Simulation summary

FeNi3Ag [Cmcm]; PET-OMat-S (machine-learned potential); lowest zone-center optical phonon frequency (negative if imaginary): 98.93 cm⁻¹
Ti<sub>4</sub>Ni [No. 87]; EAM (force field); lowest zone-center optical phonon frequency (negative if imaginary): 140.3 cm⁻¹